Compound  Space group  Functional  Result
Au5 Pd5 Zn2  No. 12  r2SCAN  mean atoms-in-molecules (AIM) basin volume for Pd 15.6 Å³; mean atoms-in-molecules (AIM) basin volume for Au 17.7 Å³; mean atoms-in-molecules (AIM) basin volume for Zn 11.1 Å³
C₂₂H₃₀N₁₂O₈Zn  No. 2  r2SCAN+rVV10  mean atoms-in-molecules (AIM) basin volume for Zn 9.1 Å³; mean atoms-in-molecules (AIM) basin volume for C 8.8 Å³; mean atoms-in-molecules (AIM) basin volume for O 17.2 Å³; mean atoms-in-molecules (AIM) basin volume for N 12.7 Å³; mean atoms-in-molecules (AIM) basin volume for H 4.9 Å³
Co1 Ni2 Rh1  No. 139  r2SCAN  mean atoms-in-molecules (AIM) basin volume for Co 10.3 Å³; mean atoms-in-molecules (AIM) basin volume for Ni 10.7 Å³; mean atoms-in-molecules (AIM) basin volume for Rh 14.7 Å³
NiRh5Ir6  Immm  r2SCAN  mean atoms-in-molecules (AIM) basin volume for Ni 9.8 Å³; mean atoms-in-molecules (AIM) basin volume for Rh 13.0 Å³; mean atoms-in-molecules (AIM) basin volume for Ir 15.0 Å³
C₁₈H₂₆N₂O₁₀P₂  No. 2  r2SCAN+rVV10  mean atoms-in-molecules (AIM) basin volume for C 9.4 Å³; mean atoms-in-molecules (AIM) basin volume for H 4.8 Å³; mean atoms-in-molecules (AIM) basin volume for P 3.5 Å³; mean atoms-in-molecules (AIM) basin volume for O 17.6 Å³; mean atoms-in-molecules (AIM) basin volume for N 13.1 Å³
orthorhombic AgNO₃  -  r2SCAN  mean atoms-in-molecules (AIM) basin volume for Ag 18.4 Å³; mean atoms-in-molecules (AIM) basin volume for N 5.5 Å³; mean atoms-in-molecules (AIM) basin volume for O 13.2 Å³
Ba2 Cu1 N1 Ni1  No. 123  r2SCAN  mean atoms-in-molecules (AIM) basin volume for Ba 26.6 Å³; mean atoms-in-molecules (AIM) basin volume for Ni 19.3 Å³; mean atoms-in-molecules (AIM) basin volume for Cu 29.0 Å³; mean atoms-in-molecules (AIM) basin volume for N 14.0 Å³
Mg2 Pt3 Sr1  No. 191  r2SCAN  mean atoms-in-molecules (AIM) basin volume for Sr 19.0 Å³; mean atoms-in-molecules (AIM) basin volume for Mg 5.7 Å³; mean atoms-in-molecules (AIM) basin volume for Pt 28.7 Å³
Cl8 Cu2 Na1 Zr1  No. 2  r2SCAN+U+rVV10  mean atoms-in-molecules (AIM) basin volume for Na 9.3 Å³; mean atoms-in-molecules (AIM) basin volume for Cu 13.7 Å³; mean atoms-in-molecules (AIM) basin volume for Zr 11.7 Å³; mean atoms-in-molecules (AIM) basin volume for Cl 29.7 Å³
Ge1 N1 Ni1 Sr1  No. 129  r2SCAN  mean atoms-in-molecules (AIM) basin volume for Sr 17.1 Å³; mean atoms-in-molecules (AIM) basin volume for Ni 14.6 Å³; mean atoms-in-molecules (AIM) basin volume for Ge 16.1 Å³; mean atoms-in-molecules (AIM) basin volume for N 17.3 Å³
NbV2B6  P6/mmm  r2SCAN  mean atoms-in-molecules (AIM) basin volume for Nb 10.7 Å³; mean atoms-in-molecules (AIM) basin volume for V 8.3 Å³; mean atoms-in-molecules (AIM) basin volume for B 7.9 Å³
Ge8 Mn1 Sc4  No. 25  r2SCAN  mean atoms-in-molecules (AIM) basin volume for Sc 11.6 Å³; mean atoms-in-molecules (AIM) basin volume for Mn 14.9 Å³; mean atoms-in-molecules (AIM) basin volume for Ge 21.9 Å³
Ba2 Mn1 Pu1 S5  No. 36  r2SCAN+rVV10  mean atoms-in-molecules (AIM) basin volume for Ba 26.0 Å³; mean atoms-in-molecules (AIM) basin volume for Mn 13.3 Å³; mean atoms-in-molecules (AIM) basin volume for Pu 19.0 Å³; mean atoms-in-molecules (AIM) basin volume for S 30.0 Å³
Al1 Ir1 Ti4  No. 12  r2SCAN  mean atoms-in-molecules (AIM) basin volume for Ti 12.8 Å³; mean atoms-in-molecules (AIM) basin volume for Ir 25.1 Å³; mean atoms-in-molecules (AIM) basin volume for Al 18.4 Å³
Ca1 Cr1 O6 Te1  No. 163  r2SCAN  mean atoms-in-molecules (AIM) basin volume for Ca 12.4 Å³; mean atoms-in-molecules (AIM) basin volume for Cr 6.8 Å³; mean atoms-in-molecules (AIM) basin volume for Te 8.6 Å³; mean atoms-in-molecules (AIM) basin volume for O 14.2 Å³
La3 Pt2 Sn7  No. 65  r2SCAN  mean atoms-in-molecules (AIM) basin volume for La 24.1 Å³; mean atoms-in-molecules (AIM) basin volume for Pt 26.3 Å³; mean atoms-in-molecules (AIM) basin volume for Sn 26.9 Å³
FrK4Br5  Immm  r2SCAN+rVV10  mean atoms-in-molecules (AIM) basin volume for Fr 43.0 Å³; mean atoms-in-molecules (AIM) basin volume for K 22.9 Å³; mean atoms-in-molecules (AIM) basin volume for Br 48.9 Å³
Bi2 Cr2 Ga2 O9  No. 55  r2SCAN+U  mean atoms-in-molecules (AIM) basin volume for Bi 20.9 Å³; mean atoms-in-molecules (AIM) basin volume for Ga 8.7 Å³; mean atoms-in-molecules (AIM) basin volume for Cr 7.6 Å³; mean atoms-in-molecules (AIM) basin volume for O 13.5 Å³
SrCuMg30O32  P4/mmm  r2SCAN+U  mean atoms-in-molecules (AIM) basin volume for Sr 13.1 Å³; mean atoms-in-molecules (AIM) basin volume for Cu 8.8 Å³; mean atoms-in-molecules (AIM) basin volume for Mg 4.5 Å³; mean atoms-in-molecules (AIM) basin volume for O 14.2 Å³
La4CuGe3  Pmm2  r2SCAN  mean atoms-in-molecules (AIM) basin volume for La 26.3 Å³; mean atoms-in-molecules (AIM) basin volume for Cu 24.0 Å³; mean atoms-in-molecules (AIM) basin volume for Ge 28.6 Å³
Co1 Mg3 O4  No. 65  r2SCAN+U  mean atoms-in-molecules (AIM) basin volume for Mg 4.5 Å³; mean atoms-in-molecules (AIM) basin volume for Co 8.9 Å³; mean atoms-in-molecules (AIM) basin volume for O 13.2 Å³
Zn3Al2  R-3m  r2SCAN  mean atoms-in-molecules (AIM) basin volume for Zn 15.1 Å³; mean atoms-in-molecules (AIM) basin volume for Al 14.9 Å³
Ge2TeSe  R3m  r2SCAN+rVV10  mean atoms-in-molecules (AIM) basin volume for Ge 22.1 Å³; mean atoms-in-molecules (AIM) basin volume for Te 31.9 Å³; mean atoms-in-molecules (AIM) basin volume for Se 31.2 Å³
Al2 O10 Rb2 Si3  No. 43  r2SCAN  mean atoms-in-molecules (AIM) basin volume for Rb 28.2 Å³; mean atoms-in-molecules (AIM) basin volume for Al 3.5 Å³; mean atoms-in-molecules (AIM) basin volume for Si 2.7 Å³; mean atoms-in-molecules (AIM) basin volume for O 18.3 Å³
Ga6 Sc1 Y1  No. 187  r2SCAN  mean atoms-in-molecules (AIM) basin volume for Y 15.6 Å³; mean atoms-in-molecules (AIM) basin volume for Sc 12.3 Å³; mean atoms-in-molecules (AIM) basin volume for Ga 19.6 Å³
Au3 Ba2 Bi4 Cu1  No. 115  r2SCAN+rVV10  mean atoms-in-molecules (AIM) basin volume for Ba 28.3 Å³; mean atoms-in-molecules (AIM) basin volume for Cu 18.7 Å³; mean atoms-in-molecules (AIM) basin volume for Au 27.9 Å³; mean atoms-in-molecules (AIM) basin volume for Bi 29.8 Å³
Al1 Cu2 Pt5  No. 55  r2SCAN  mean atoms-in-molecules (AIM) basin volume for Pt 17.7 Å³; mean atoms-in-molecules (AIM) basin volume for Cu 10.0 Å³; mean atoms-in-molecules (AIM) basin volume for Al 4.7 Å³
Ga1 Hf4 Sb1  No. 124  r2SCAN  mean atoms-in-molecules (AIM) basin volume for Hf 19.2 Å³; mean atoms-in-molecules (AIM) basin volume for Ga 21.6 Å³; mean atoms-in-molecules (AIM) basin volume for Sb 26.1 Å³
Ce1 O6 Te2  No. 14  r2SCAN  mean atoms-in-molecules (AIM) basin volume for Ce 15.4 Å³; mean atoms-in-molecules (AIM) basin volume for Te 18.2 Å³; mean atoms-in-molecules (AIM) basin volume for O 14.6 Å³
RbNaLaBr5  C2/c  r2SCAN+rVV10  mean atoms-in-molecules (AIM) basin volume for Rb 30.9 Å³; mean atoms-in-molecules (AIM) basin volume for Na 10.6 Å³; mean atoms-in-molecules (AIM) basin volume for La 21.8 Å³; mean atoms-in-molecules (AIM) basin volume for Br 45.9 Å³
Sb3 Si3 Y10  No. 189  r2SCAN  mean atoms-in-molecules (AIM) basin volume for Y 19.2 Å³; mean atoms-in-molecules (AIM) basin volume for Si 35.7 Å³; mean atoms-in-molecules (AIM) basin volume for Sb 38.7 Å³
α-ammonium dinitramide ((NH₄)(N₃O₄))  -  r2SCAN+rVV10  mean atoms-in-molecules (AIM) basin volume for N 9.8 Å³; mean atoms-in-molecules (AIM) basin volume for H 2.5 Å³; mean atoms-in-molecules (AIM) basin volume for O 14.3 Å³